First-principles data

LaIr₃Si₂ [P6/mmm] by PBEsol -> computed VBM–CBM gap 0.00 eV
MgCd2HgTe4 [Cm], +2.4% uniaxial strain along [001] by HSE06+D3(BJ) -> computed VBM–CBM gap 1.45 eV
SiO2 [Fd-3m] by HSEsol -> computed VBM–CBM gap 7.21 eV [experiment: SiO2 (quartz, P3121): band gap 9.0 eV (approximate)]
Ca2TiZrO6 [P4/mmm], at 8 GPa by HSE06 -> computed VBM–CBM gap 4.00 eV